DFT results

When the reaction HfCp(NMe2)3 → Hf(C5H5)(NMe2)2* + NMe2* (HfCp(NMe2)3 = (cyclopentadienyl)tris(dimethylamido)hafnium) at a full inhibitor layer of methanesulfonic acid (bound by MeSO3H → CH3SO3* + ½ H2; 5.4 per nm²) on bare Cu(111) (1.48 nm² cell, gas at 10 Pa) is calculated with transition-state theory on rev-vdW-DF2//r2SCAN+rVV10 (remark: not checked against measurements; a lower path may exist; a surface atom is drawn up, over an unknown barrier; an inhibitor lifts off the surface, over an unknown barrier; an unconfirmed saddle; includes a rearrangement of the surface; the inhibitors move aside, over an unknown barrier; the reference layer relaxed to a lower form; with estimated vibrations), the lg(k/s⁻¹) for the reaction starting from the adsorbed state, 250 °C is -4.7.

When the gas-phase dissociative electron attachment e⁻ + MoO(Me-amd) → MoO⁻ + Me-amd (Me-amd: N,N'-dimethylacetamidinato) is calculated with CCSD(T)//ωB97X-D3(BJ) (remark: not checked against measurements; some of this molecule's thresholds have a large triples correction; a ground state's spin is unsure), the 0 K thermochemical threshold energy is 3.46 eV.